DFT results

1. an extra Mo atom in organosilicate glass (SiCOH) with one methyl group to three Si, charge 0, mean over cells: r²SCAN (remark: the glass is a bond-switching model) Bader charge of Mo in the initial state of the migration 0.99 e, total magnetic moment in the initial state of migration 4 μB, NN distance of Mo (initial state, IS, of the migration path) 1.72 Å, strain energy of the glass in the initial state of migration 5.09 eV
2. Mo(110) (clean surface), surface Mo atom (bonded to 10 Mo, and to 2 C and W of the adsorbate; 0.1 Å above the adsorbate-free surface's top heavy atom) beside the adsorbed product of the step W(CO)6 → W(CO)5* + CO*, surface concentration Γ = 0.89 nm⁻²: r2SCAN on r2SCAN+rVV10 geometries (remark: the product may have lower forms) ground-state Bader charge of Mo 0.48 e, net Bader charge of the core-ionized molybdenum atom, core-hole charge included -0.01 e
3. TiAl3 in I4/mmm, Mo on Al's site, the lowest of the inequivalent sites: r²SCAN partial charge on molybdenum from Bader analysis -1.04 e, μ(Mo) 0.0 μB, relaxation volume ΔV_rel -0.3 Å^3, d_min(Mo-Ti) 2.73 Å, d_min(Mo-Al) 2.85 Å
4. Mo adatom on a free-standing 1H-NbS2 monolayer containing a single top-layer S vacancy, initial adsorption site, atom arriving from below: rev-vdW-DF2 atoms-in-molecules (AIM) charge on Mo 0.83 e, Hirshfeld-partitioned spin magnetization on Mo 0.00 μB, total spin moment M_tot 0 μB, shortest Mo–S interatomic distance 2.24 Å, shortest Mo–Nb interatomic distance 2.81 Å
5. Mo atom dissolved interstitially in amorphous Mo2C, seeded in the largest open-volume sites and relaxed, site-averaged: r²SCAN (remark: a learned potential made the glass) net atomic charge of Mo from Bader analysis, saddle point of the easiest hop 0.58 e, Mo Bader volume in the transition state for the lowest-barrier migration hop 14.5 Å^3, magnetic moment on Mo at the transition state for the lowest-energy-barrier hop 0.0 μB, dNN(Mo) at the saddle point of the lowest-barrier hop 2.11 Å
6. one Mo atom on free-standing monolayer 1H-MoS2 with Re in place of one Mo, relaxed adsorption geometry: r2SCAN+rVV10 atoms-in-molecules (AIM) charge on Mo 0.98 e, Hirshfeld-partitioned spin magnetization on Mo 2.14 μB, total spin moment M_tot 3 μB, shortest Mo–S interatomic distance 2.25 Å, shortest Mo–Re interatomic distance 2.73 Å
7. Mo atom dissolved interstitially in amorphous Zn2SiO4, for q = +1, averaged over cells with only the lowest-energy site of each counted: r²SCAN (remark: a learned potential made the glass; an electronic state is unsure) atoms-in-molecules (AIM) charge on Mo 1.91 e, total spin moment M_tot 3 μB
8. single Mo atom on unsupported 1H-phase WS2 monolayer with one W atom removed, relaxed adsorption geometry: r2SCAN+rVV10 atoms-in-molecules (AIM) charge on Mo 1.30 e, Hirshfeld-partitioned spin magnetization on Mo 0.00 μB, total spin moment M_tot 0 μB, shortest Mo–S interatomic distance 2.41 Å, shortest Mo–W interatomic distance 3.17 Å
9. Rh in Fm-3m, No. 225, Rh-site Mo at the energy barrier top for 1/6[11-2] shear on (111): r²SCAN QTAIM charge of Mo in the site adjacent to the fault plane 1.07 e, distance between molybdenum and its closest atom, for Mo on the site nearest the fault plane 2.622 Å, Bader charge of Mo far from the fault 1.08 e, shortest interatomic distance to Mo at a site far from the fault 2.667 Å, V_rel (far from the fault) 1.5 Å^3
10. Mo(110)/monoclinic HfO2(010)/Mo(110) with an excess of 5.6 O atoms nm⁻², Mo atom (bonded to 3 O at 2.05 to 2.25 Å and 7 Mo at 2.60 to 3.19 Å; in the electrode's outer plane) in a stack: r²SCAN (remark: one small model of the interface) ground-state Bader charge of Mo 0.75 e
11. Mo atom dissolved interstitially in amorphous Zr2Al2O7, for q = +5, averaged over cells with only the lowest-energy site of each counted: r²SCAN (remark: a learned potential made the glass) atoms-in-molecules (AIM) charge on Mo 2.58 e, total spin moment M_tot 1 μB
12. an extra Mo atom in amorphous Ga2O3, charge +4, mean over cells' lowest sites: r²SCAN (remark: a learned potential made the glass) atoms-in-molecules (AIM) charge on Mo 2.31 e, total spin moment M_tot 2 μB